Computed values

Hf3SnO8 (#3)
functional: r²SCAN
r2SCAN-BTE phonon thermal conductivity at 300 K, maximised over all directions: 13.13 W/(m K)
r2SCAN isotope effect P = (κ_pure − κ_nat)/κ_nat on the lattice thermal conductivity at 300 K: 0.61 %

La2ZrO5 (#62), temperature: 300
functional: r²SCAN
r2SCAN-BTE phonon thermal conductivity at 300 K, maximised over all directions: 7.30 W/(m K)
directionally averaged lattice thermal conductivity κl at 300 K for a monoisotopic composition (Peierls–Boltzmann equation, r2SCAN): 4.85 W/(m K)
fractional four-phonon contribution to the inverse lifetime of heat-carrying phonons at 300 K from Boltzmann transport theory at the r2SCAN level: 4.4 %
MFP below which phonons contribute 50% of κ_lat at 300 K (r²SCAN, BTE): 62.9 nm
κph,a (300 K, r2SCAN BTE): 3.61 W/(m K)
component of the lattice thermal conductivity tensor along b at 300 K (DFT-r2SCAN, BTE): 7.30 W/(m K)

Mg3ZnO4 (#31)
functional: r²SCAN
r2SCAN-BTE phonon thermal conductivity at 300 K, maximised over all directions: 35.85 W/(m K)

huntite-type yttrium gallium borate
functional: r²SCAN
r2SCAN-BTE phonon thermal conductivity at 300 K, maximised over all directions: 5.30 W/(m K)